First-principles data

MS0 run on GaCl (space group #12), sheet, 3 layers finished: conduction band minimum below the vacuum level = 3.83 eV
r2SCAN run on NaTaBr6 (space group #12), sheet, 2 layers finished: conduction band minimum below the vacuum level = 4.95 eV
r2SCAN run on SrAuP (space group #36), (010) facet, 11.5 Å film finished: conduction band minimum below the vacuum level = 3.68 eV
HSEsol run on Mg3SeTe2 (space group #9), (010) facet, 13.3 Å film finished: conduction band minimum below the vacuum level = 3.18 eV
PBEsol run on MgLa2HfO6 (space group #148), (11-20) facet, 8.6 Å film finished: conduction band minimum below the vacuum level = 2.13 eV
PBEsol run on thortveitite-type Mn2As2O7, (110) facet, 15.7 Å film (remark: not the ground state) finished: conduction band minimum below the vacuum level = 4.69 eV
HSE06 run on AlP (space group #136), (001) facet, 15.6 Å film finished: conduction band minimum below the vacuum level = 3.57 eV
PBEsol run on Ca2CdO3 (space group P-3m1), (10-10) surface, 5.9 Å film finished: conduction band minimum below the vacuum level = 3.16 eV
r2SCAN run on K2Ag2GeSe4 (space group #70), (010) facet, 10.2 Å film finished: conduction band minimum below the vacuum level = 3.50 eV
LDA run on BaNbRhO6 (space group P312), (11-20) surface, 5.3 Å film finished: conduction band minimum below the vacuum level = 5.37 eV
TM run on Ba2SnTe3 (space group C2/c), (001) surface, 18.1 Å film finished: conduction band minimum below the vacuum level = 2.27 eV
r2SCAN run on CsK2AsO4 (space group #121), (100) facet, 12.7 Å film finished: conduction band minimum below the vacuum level = 1.69 eV
PBEsol run on AgOF (space group C2/m), (010) surface, 4.8 Å film finished: conduction band minimum below the vacuum level = 5.56 eV
PBEsol run on In2TiO3 (space group #62), (100) facet, 17.9 Å film finished: conduction band minimum below the vacuum level = 3.58 eV
SCAN+rVV10 run on TeSe2 (space group C2), sheet, 3 layers finished: conduction band minimum below the vacuum level = 4.06 eV
LDA run on SrTeO4 (space group #60), (100) facet, 8.4 Å film finished: conduction band minimum below the vacuum level = 5.19 eV
PBEsol+D3(BJ) run on gamma′-GaSe, sheet, 3 layers finished: conduction band minimum below the vacuum level = 4.11 eV [experiment: GaSe (phase not stated): electron affinity 3.35 eV]
LDA run on HfSnGe2O8 (space group #44), (100) facet, 9.8 Å film finished: conduction band minimum below the vacuum level = 6.30 eV
r²SCAN+D4 run on Cd2HgZn2Se5 (space group R3m), (11-20) surface, 8.3 Å film finished: conduction band minimum below the vacuum level = 4.25 eV
HSE06 run on RbKNaSb (space group #216), (110) facet, 8.6 Å film finished: conduction band minimum below the vacuum level = 1.72 eV
HISS run on SbS2 (space group #12), sheet, 2 layers (remark: doubtful) finished: conduction band minimum below the vacuum level = 3.65 eV
HISS run on CaTiN2 (space group #59), (100) facet, 5.4 Å film finished: conduction band minimum below the vacuum level = 1.53 eV
N12-SX run on Cd2SSe (space group Pmmn), (100) surface, 3.9 Å film (remark: doubtful: this k-mesh is coarse for a metal) finished: conduction band minimum below the vacuum level = 3.85 eV
PBEsol run on CaV3O8 (space group #12), (110) facet, 4.7 Å film finished: conduction band minimum below the vacuum level = 5.62 eV